{"compound": "gillespite-type CrSrSi4O10", "method": "vdW-DF-cx", "remark": "doubtful: it includes the strain energy of another functional's geometry", "formation energy [eV per atom]": -2.70}
{"compound": "Fe5V", "space_group": "Cmmm, orthorhombic", "method": "DFT (r2SCAN)", "remark": "doubtful", "computed band gap [eV]": 0.00}
{"compound": "MgTaCu4", "space_group": "F-43m", "system": "-0.75% biaxial strain in the (001) plane", "method": "EAM (force field)", "energy relative to the unstrained cell [meV/atom]": 0.577, "mean in-plane stress, positive in tension [GPa]": -0.874}
{"compound": "La3Te4", "space_group": "I-43d", "method": "HISS", "computed band gap [eV]": 0.00}
{"compound": "awaruite (FeNi3)", "system": "biaxially strained by +1.5% in the (111) plane", "method": "DFT (r2SCAN)", "computed band gap [eV]": 0.00}
{"compound": "MoW4TaP6", "space_group": "P3m1, trigonal", "method": "DFT (r2SCAN)", "density of states within about 0.4 eV of the Fermi level [states/eV per atom]": 0.717}
{"compound": "AuHfSi2", "space_group": "P4/nmm, tetragonal", "method": "SevenNet-l3i5 (machine-learned potential)", "formation energy [eV per atom]": -0.38}
{"compound": "Lu3O4At", "space_group": "P4/mmm, tetragonal", "method": "PET-MAD-S 1.6 (machine-learned potential)", "shear modulus (Hill average) [GPa]": 41.94, "Young's modulus (Hill average) [GPa]": 104.4, "elastic constant C11 [GPa]": 200.2, "elastic constant C12 [GPa]": 67.54, "elastic constant C13 [GPa]": 11.92, "elastic constant C33 [GPa]": 93.96}
{"compound": "Zr6AlGa2N3", "space_group": "C2/m", "method": "PET-MAD-S 1.6 (machine-learned potential)", "volume [Å³ per atom]": 16.2}
{"compound": "Pt6CaB2", "space_group": "P6/mmm, hexagonal", "system": "P = 3 GPa", "method": "hybrid DFT (HSE06)", "computed band gap [eV]": 0.00}
{"compound": "In2YKCl6", "space_group": "R3, rhombohedral", "method": "DFT (PBEsol)", "lowest optical phonon at the zone centre (negative if imaginary) [cm⁻¹]": 45.43}
{"compound": "W2Zr3", "space_group": "I4/mmm, tetragonal", "method": "hybrid DFT (HSE06)", "elastic constant C44 [GPa]": 25.06, "Poisson's ratio (Hill average)": 0.368, "longitudinal speed of sound in a polycrystal [km/s]": 3.789, "transverse speed of sound in a polycrystal [km/s]": 1.729, "elastic Debye temperature [K]": 214.0}